Computed values

[r2SCAN+rVV10, harmonic] tetragonal Cs1 Cu1 Mg1 Te2 (space group I-4m2, No. 119), element: Cu: RMS displacement of Cu along one axis at 298 K (r2SCAN) = 0.168 angstrom
[r2SCAN, harmonic] tetragonal Cs1 Cu4 S3 (space group P4/mmm, No. 123), element: Cu: RMS displacement of Cu along one axis at 298 K (r2SCAN) = 0.152 angstrom
[r2SCAN, harmonic] stannite Cu2HgSnSe4 (space group I-42m, No. 121), element: Cu: RMS displacement of Cu along one axis at 298 K (r2SCAN) = 0.143 angstrom